Computed values

HSE06 hybrid DFT gives TmTlSe2 (No. 166) a undoped conductivity over relaxation time (900 K) of 0.00050 ×10¹⁸ per Ω m s.
r2SCAN + spin-orbit coupling predicts that germanium diarsenide (GeAs2) (No. 55) (remark: The undoped crystal's own electrons and holes change the coefficient by 10 μV/K or more up to 10¹⁸ per cm³ at 900 K, and the second set's often at heavier doping and lower temperature too. Those values hang on the gap, and on giving electrons and holes the same relaxation time. r2SCAN usually makes a gap too narrow. HSE06 gives these bands a gap of 1.24 eV) has a undoped conductivity over relaxation time (a, 600 K) of 0.00042 ×10¹⁸ per Ω m s, a undoped conductivity over relaxation time (a, 900 K) of 0.016 ×10¹⁸ per Ω m s, a undoped conductivity over relaxation time (b, 600 K) of 0.00042 ×10¹⁸ per Ω m s, a undoped conductivity over relaxation time (b, 900 K) of 0.020 ×10¹⁸ per Ω m s, a undoped conductivity over relaxation time (c, 600 K) of 0.00096 ×10¹⁸ per Ω m s and a undoped conductivity over relaxation time (c, 900 K) of 0.045 ×10¹⁸ per Ω m s.
r2SCAN + spin-orbit coupling gives CuY3O6 (No. 2) (remark: The undoped crystal's own electrons and holes change the coefficient by 10 μV/K or more up to 10¹⁸ per cm³ at 900 K, and the second set's often at heavier doping and lower temperature too. Those values hang on the gap, and on giving electrons and holes the same relaxation time. r2SCAN usually makes a gap too narrow. HSE06 gives these bands a gap of 2.26 eV) a undoped conductivity over relaxation time (best conducting, 600 K) of 0.00068 ×10¹⁸ per Ω m s, a undoped conductivity over relaxation time (best conducting, 900 K) of 0.037 ×10¹⁸ per Ω m s, a undoped conductivity over relaxation time (second, 600 K) of 9.8e-05 ×10¹⁸ per Ω m s, a undoped conductivity over relaxation time (second, 900 K) of 0.0064 ×10¹⁸ per Ω m s, a undoped conductivity over relaxation time (third, 600 K) of 4.8e-05 ×10¹⁸ per Ω m s and a undoped conductivity over relaxation time (third, 900 K) of 0.0032 ×10¹⁸ per Ω m s.
r2SCAN + spin-orbit coupling gives ordered Sn0.25Ge0.75Te (No. 160) (remark: The undoped crystal's own electrons and holes change the coefficient by 10 μV/K or more up to 10¹⁸ per cm³ at 300 K, up to 10¹⁹ at 600 K and up to 10¹⁹ at 900 K, and the second set's often at heavier doping and lower temperature too. Those values hang on the gap, and on giving electrons and holes the same relaxation time. r2SCAN usually makes a gap too narrow. HSE06 gives these bands a gap of 0.17 eV) a undoped conductivity over relaxation time (300 K) of 0.095 ×10¹⁸ per Ω m s, a undoped conductivity over relaxation time (600 K) of 0.70 ×10¹⁸ per Ω m s and a undoped conductivity over relaxation time (900 K) of 2.3 ×10¹⁸ per Ω m s.
r2SCAN + spin-orbit coupling predicts that bismuth sesquioxide (Bi2O3) (No. 186) has a undoped conductivity over relaxation time (900 K) of 0.00012 ×10¹⁸ per Ω m s.
HSE06 + spin-orbit coupling predicts that HgAg2GeTe3S (No. 8) has a undoped conductivity over relaxation time (best conducting, 300 K) of 5.7e-06 ×10¹⁸ per Ω m s, a undoped conductivity over relaxation time (best conducting, 600 K) of 0.0079 ×10¹⁸ per Ω m s, a undoped conductivity over relaxation time (best conducting, 900 K) of 0.13 ×10¹⁸ per Ω m s, a undoped conductivity over relaxation time (second, 300 K) of 4.1e-06 ×10¹⁸ per Ω m s, a undoped conductivity over relaxation time (second, 600 K) of 0.0054 ×10¹⁸ per Ω m s and a undoped conductivity over relaxation time (second, 900 K) of 0.086 ×10¹⁸ per Ω m s.
r2SCAN + spin-orbit coupling gives As2TeSe2 (R3m) (remark: The undoped crystal's own electrons and holes change the coefficient by 10 μV/K or more up to 10¹⁸ per cm³ at 600 K and up to 10¹⁹ at 900 K, and the second set's often at heavier doping and lower temperature too. Those values, of which some even have their sign reversed, hang on the gap, and on giving electrons and holes the same relaxation time. r2SCAN usually makes a gap too narrow. HSE06 gives these bands a gap of 0.69 eV) a undoped conductivity over relaxation time (a, 300 K) of 0.00018 ×10¹⁸ per Ω m s, a undoped conductivity over relaxation time (a, 600 K) of 0.087 ×10¹⁸ per Ω m s, a undoped conductivity over relaxation time (a, 900 K) of 0.94 ×10¹⁸ per Ω m s, a undoped conductivity over relaxation time (c, 300 K) of 9.3e-05 ×10¹⁸ per Ω m s, a undoped conductivity over relaxation time (c, 600 K) of 0.039 ×10¹⁸ per Ω m s and a undoped conductivity over relaxation time (c, 900 K) of 0.40 ×10¹⁸ per Ω m s.
r2SCAN + spin-orbit coupling gives chalcostibite copper antimony disulphide (No. 62) (remark: The undoped crystal's own electrons and holes change the coefficient by 10 μV/K or more up to 10¹⁹ per cm³ at 900 K, and the second set's often at heavier doping and lower temperature too. Those values, of which some even have their sign reversed, hang on the gap, and on giving electrons and holes the same relaxation time. r2SCAN usually makes a gap too narrow. HSE06 gives these bands a gap of 1.60 eV) a undoped conductivity over relaxation time (a, 600 K) of 0.0014 ×10¹⁸ per Ω m s, a undoped conductivity over relaxation time (a, 900 K) of 0.062 ×10¹⁸ per Ω m s, a undoped conductivity over relaxation time (b, 600 K) of 0.0021 ×10¹⁸ per Ω m s, a undoped conductivity over relaxation time (b, 900 K) of 0.096 ×10¹⁸ per Ω m s, a undoped conductivity over relaxation time (c, 600 K) of 0.00056 ×10¹⁸ per Ω m s and a undoped conductivity over relaxation time (c, 900 K) of 0.021 ×10¹⁸ per Ω m s.
HSE06 hybrid DFT gives DyTlTe2 (No. 166) a undoped conductivity over relaxation time (600 K) of 0.00082 ×10¹⁸ per Ω m s and a undoped conductivity over relaxation time (900 K) of 0.030 ×10¹⁸ per Ω m s.
HSE06 + spin-orbit coupling predicts that 413 MAX phase Ti4AlN3 has a undoped conductivity over relaxation time (a, 300 K) of 74 ×10¹⁸ per Ω m s, a undoped conductivity over relaxation time (a, 600 K) of 83 ×10¹⁸ per Ω m s and a undoped conductivity over relaxation time (a, 900 K) of 96 ×10¹⁸ per Ω m s.
r2SCAN + spin-orbit coupling gives ZnCd2MgO4 (No. 74) (remark: The undoped crystal's own electrons and holes change the coefficient by 10 μV/K or more up to 10¹⁸ per cm³ at 900 K, and the second set's often at heavier doping and lower temperature too. Those values hang on the gap, and on giving electrons and holes the same relaxation time. r2SCAN usually makes a gap too narrow. HSE06 gives these bands a gap of 1.92 eV) a undoped conductivity over relaxation time (a, 600 K) of 0.00068 ×10¹⁸ per Ω m s, a undoped conductivity over relaxation time (a, 900 K) of 0.031 ×10¹⁸ per Ω m s, a undoped conductivity over relaxation time (b, 600 K) of 0.00067 ×10¹⁸ per Ω m s, a undoped conductivity over relaxation time (b, 900 K) of 0.031 ×10¹⁸ per Ω m s, a undoped conductivity over relaxation time (c, 600 K) of 0.00072 ×10¹⁸ per Ω m s and a undoped conductivity over relaxation time (c, 900 K) of 0.032 ×10¹⁸ per Ω m s.
r2SCAN + spin-orbit coupling predicts that CaSr8P6 (No. 148) (remark: The undoped crystal's own electrons and holes change the coefficient by 10 μV/K or more up to 10¹⁸ per cm³ at 900 K, and the second set's often at heavier doping and lower temperature too. Those values hang on the gap, and on giving electrons and holes the same relaxation time. r2SCAN usually makes a gap too narrow. HSE06 gives these bands a gap of 1.23 eV) has a undoped conductivity over relaxation time (a, 600 K) of 0.00050 ×10¹⁸ per Ω m s, a undoped conductivity over relaxation time (a, 900 K) of 0.018 ×10¹⁸ per Ω m s, a undoped conductivity over relaxation time (c, 600 K) of 0.0012 ×10¹⁸ per Ω m s and a undoped conductivity over relaxation time (c, 900 K) of 0.038 ×10¹⁸ per Ω m s.